Simulation summary

amorphous InGaZnO4 of low density (5.24 g/cm³), In atom (bonded to 4 O; 3.84 Å from the defect) at an O vacancy holding two H (charge 0; as two H on metals; the missing O was bonded to 2 Ga and 1 Zn; nearest metals Ga at 1.9 Å, Zn at 2.1 Å, Ga at 2.2 Å, In at 3.4 Å and Ga at 3.7 Å)
functional: HSE06 on r2SCAN geometries
remark: such values missed their lab check, which had only other elements; a learned potential made the glass
¹¹⁵In NQCC (C_Q): 370 MHz